DFT results

According to BLYP, Hf₂RuRh (space group P4/mmm) has a mean atomic volume of 18.0 A^3/atom. At the r²SCAN level, a (1 0 0)-oriented surface of Fe₂Co₃Ni₄ (space group C2/m) (10.0 Å film) shows a surface energy per unit area of 2.69 J/m². According to r²SCAN, Cl substituting for Se (next to 6 Pb) in Pb3Sn2Se2Te3 (space group R3m) (16.7% Cl) (remark: doubtful: the cells may differ in a second way, such as a distortion that only some of them made, so their differences needn't come from the stated change) has a calculated largest gap near E_F of 0.499 eV. According to WC, vanadium replacing titanium in ordered BaZr₀.₅Ti₀.₅O₃ (space group Fm3̄m) (1 in 4) has a net spin magnetic moment per cell of 1 μ_B and a maximum local spin moment of 0.826 μ_B. At the HSE06 level, PdNiCu₄ (space group P4/mmm) shows a density of states within about 0.2 eV of the Fermi energy of 0.311 states/eV per atom. According to HISS, a (1 1 0)-oriented surface of HfTiCu (space group P4/nmm) (8.6 Å film) has a calculated band gap of 0.00 eV. According to r²SCAN, the neutral germanium vacancy (site 7 of 10) in Ge₅Si₂ (space group Cm) (42-atom cell) (remark: doubtful: the moment doesn't fit the electron count, so bands are partly filled on this k-mesh) has a net spin magnetic moment per cell of 1 μ_B and a maximum local spin moment of 0.165 μ_B. According to PBEsol, sulfur replacing chlorine in a sheet of LiO₂Cl (1 in 8) has a substitutional energy of -2.44 eV. At the r²SCAN+D4 level, a (0 1 0)-oriented surface of Ag₂GaS₃ (space group Cc) (12.0 Å film) shows a calculated band gap of 0.00 eV. At the r²SCAN level, the (10-11) surface of Ca4Ag2Ga (space group R-3m) (4.4 Å film) shows a work function of 2.46 eV. According to r²SCAN+D3(BJ)-ATM, the neutral hafnium vacancy in ScHfCuGa (space group F4̄3m) (32-atom cell) has a density of states within about 0.4 eV of the Fermi energy of 0.620 states/eV per atom, a spin polarization around the Fermi energy of 6.45 %, a net spin magnetic moment per cell of 4.893 μ_B and a maximum local spin moment of 0.341 μ_B. According to PBEsol, a (1 0 0)-oriented surface of Co₃Ni (space group Pmmn) (6.0 Å film) has a net magnetic moment μ of 1.45 μB/atom. At the HSE06 level, Ti₂MnSe₃S₃ (space group Cm) (remark: doubtful: it includes the strain energy of another functional's geometry) shows an excess enthalpy over a mechanical mixture of C2/m Ti₂MnSe₆ and C2/m Ti₂MnS₆ of -9.860 meV per atom. At the optB88-vdW level, ordered Mg₁.₅Zn₁.₅PdAu₂ (space group Imm2) (remark: doubtful: it includes the strain energy of another functional's geometry) shows a ΔE_f of -0.46 eV per atom. According to r²SCAN, the neutral magnesium vacancy in Li₂MgSi (space group F4̄3m) (64-atom cell, from the pure elements) (remark: doubtful) has a formation energy E_f of -0.70 eV. According to HSE06, Sr₂LaTaO₆ (space group C2/m) has a Hill-averaged shear modulus G_H of 51.23 GPa, a VRH Young's modulus of 136.5 GPa, a polycrystalline Poisson's ratio ν (Hill average) of 0.332, a v_L (polycrystal) of 5.610 km s⁻¹, a transverse acoustic velocity v_T in polycrystalline form of 2.811 km s⁻¹ and an elastic Debye temperature θ_D of 379.5 K. At the HISS level, a (0 0 1)-oriented surface of V₂W₅ (space group C2/m) (6.9 Å film) (remark: doubtful: it includes the strain energy of another functional's geometry) shows a surface energy per unit area of 4.40 J/m². At the r²SCAN level, Rh substituting for Pt in Pt2In3 (space group P-3m1) (1 in 12) shows a density of states within about 0.4 eV of the Fermi energy of 0.246 states/eV per atom. At the HISS level, a (110)-cut slab of Mg₂Cr₂O₇ (about 15 Å thick (on the ordered crystal's own axes), with Se for the outermost O) (remark: doubtful) shows an electron affinity of 4.65 eV. At the r²SCAN level, neutral interstitial zirconium in SrZr₂Pt₂ (space group I4/mmm) (25-atom cell) shows a displacement d_max of the most displaced host atom of 0.635 Å. At the r²SCAN level, InPd₄Sb₃ (space group Imm2) shows a mean atomic volume of 20.4 A^3/atom. According to r²SCAN, a (0 0 1)-oriented surface of TiNb₂ (space group Cmcm) (4.7 Å film) has a density of states within about 0.2 eV of the Fermi energy of 1.188 states/eV per atom. According to HSE06, bismuth replacing indium in InSiTe₃ (space group P3̄1m) (1 in 6) has a calculated largest gap near E_F of 1.002 eV and a calculated gap between the highest occupied and lowest unoccupied levels of 1.002 eV. At the r²SCAN level, In substituting for Al in B2 CoAl (space group Pm-3m) (1 in 16) shows an a-axis length of 2.843 Å, an average nearest-neighbor distance at the 8-coordinate dopant site of 2.523 Å and a lattice volume change on a per-atom basis of 2.102 %.